Calculated properties

Calculations on the reaction [C2H3O2]* + Ru(dmpd)2 → dmpd* + [C2H3O2]Ru(dmpd) (Ru(dmpd)2 = bis(2,4-dimethylpentadienyl)ruthenium) at a full inhibitor layer of acetic acid (bound by AcOH + OH* → C2H3O2* + H2O; 3.4 per nm²) on OH-terminated amorphous SiO<sub>2</sub> (4.1 OH nm⁻²) (supercell area 1.45 nm², p<sub>gas</sub> = 10 Pa) with transition-state theory on HSE06-D3(BJ)//r²SCAN+rVV10 (remark: not checked against measurements; a higher saddle may lie on the way; from a constrained structure, not a true saddle; one patch of a glass that a learned potential made; the by-product is still bonded; the slab has a lower form; with estimated vibrations) yield a log10(r<sub>net</sub> / s⁻¹) per site at 150 °C, competing reactions neglected of -39.0, a log10(r<sub>net</sub> / s⁻¹) per site at 250 °C, competing reactions neglected of -31.8 and a log10(r<sub>net</sub> / s⁻¹) per site at 350 °C, competing reactions neglected of -27.0.